{"compound": "ZrPbF₆", "space_group": "Cmme", "method": "DFT-r2SCAN", "lead 6s occupation number per atom": 1.9, "occupied Pb 6s band centre relative to the VBM [eV]": -3.90, "lead 6p occupation number per atom": 0.6, "occupied Pb 6p band centre relative to the VBM [eV]": -3.44, "zirconium 4d occupation number per atom": 1.5, "occupied Zr 4d band centre relative to the VBM [eV]": -3.69}
{"compound": "Sn₃Y₅Ge", "space_group": "P6₃/mcm", "method": "DFT-r2SCAN", "Y 4d partial density of states at the Fermi level per eV per Y atom": 0.60, "Sn 5s partial density of states at the Fermi level per eV per Sn atom": 0.009, "Sn 5p partial density of states at the Fermi level per eV per Sn atom": 0.25, "Ge 4s partial density of states at the Fermi level per eV per Ge atom": 0.010, "Ge 4p partial density of states at the Fermi level per eV per Ge atom": 0.37}
{"compound": "Ga₂RuSc", "space_group": "Fm3̄m", "method": "DFT-r2SCAN", "unscreened Drude plasma energy [eV]": 5.12, "ħω of the lowest plasmon [eV]": 18.14, "solar absorptivity of the opaque material [%]": 48, "visible transmittance T_vis at a film thickness of 10 nm [%]": 26, "average imaginary part of the interband relative permittivity (800–2500 nm)": 17}
{"compound": "In2SnS4", "space_group": "Pnma", "method": "DFT-r2SCAN", "electron band mass [m0]": 0.42}